Computed values

When RbVCl3 in P63/mmc is calculated with r2SCAN+U+rVV10, the constant-volume specific heat (Cv, 298 K) is 0.483 J g⁻¹ K⁻¹.

We ran r2SCAN meta-GGA on chalcopyrite GaAs0.5P0.5 and found that its constant-volume specific heat (Cv, 298 K) is 0.366 J g⁻¹ K⁻¹.

We ran r2SCAN meta-GGA on LaIn(AsO4)2 in I-4 and found that its constant-volume specific heat (Cv, 298 K) is 0.417 J g⁻¹ K⁻¹.

When BaAg2SnS4 in I222 is calculated with r2SCAN meta-GGA, the constant-volume specific heat (Cv, 298 K) is 0.311 J g⁻¹ K⁻¹.